| Formula | Symmetry | Case | Method | Result |
|---|---|---|---|---|
| BaPdGe | P213 | (110) surface, 14.3 Å film | DFT-r2SCAN | electronic DOS in a window of about ±0.2 eV centered on the Fermi energy 0.348 states/eV per atom |
| monoclinic Ni5V(110) slab | C2/m | 12.5 Å thick | DFT (LDA) | electronic DOS in a window of about ±0.2 eV centered on the Fermi energy 1.081 states/eV per atom |
| hexagonal NiCo5 | P-62m | - | BEEF-vdW | electronic DOS in a window of about ±0.2 eV centered on the Fermi energy 0.862 states/eV per atom; spin polarization near E_F -67.94 %; largest on-site spin moment 1.636 Bohr magnetons |
| tetragonal NiTiGe2(101) slab | P4/nmm | 10.1 Å thick | r2SCAN+rVV10 | electronic DOS in a window of about ±0.2 eV centered on the Fermi energy 0.632 states/eV per atom |